α-cristobalite SiO2(101) with 4.9 single silanols per nm², C atom (in C7H19HfN2O; bonded to 3 H and N; 3.1 Å above the adsorbate-free surface's top heavy atom) of the adsorbed product of the step O-Hf(NEtMe)3* + MeOH → O-Hf(NEtMe)2(OMe)* + HNEtMe (earlier: Hf(NEtMe)4 binds at O-H and loses NEtMe as HNEtMe), coverage 0.61 per nm² / r²SCAN ΔSCF on r²SCAN+rVV10 geometries (remark: its lab check passed, but had no case like this; the product may have lower forms) / C 1s binding energy (referenced to the vacuum level of the adsorbate-free surface, calibrated to one measured line): 291.10 eV